Calculated properties

We ran r2SCAN on an O atom (bonded to 2 In, 1 Ga and 1 Zn; to 2 In and 1 Ga without the defect; 3.28 Å from the defect) at an O vacancy holding two H (charge +2; as one H on metal and a hydroxyl; the missing O was bonded to 3 Zn; nearest metals Zn at 1.8 Å, Zn at 2.2 Å, Zn at 2.5 Å, Zn at 3.2 Å and In at 3.7 Å) in InGaZnO4 quenched into the amorphous state at 270 K ps⁻¹ (remark: not checked against measurements; a learned potential made the glass; without the cell's charged background, about 0.2 eV higher per unit of positive charge; with the core hole its sign may differ) and found that its initial-state O 1s core-level binding energy shift relative to the O average in the defect-free film is -0.22 eV and its ΔEB(O 1s, initial state) with respect to the same site in the defect-free cell is -0.09 eV.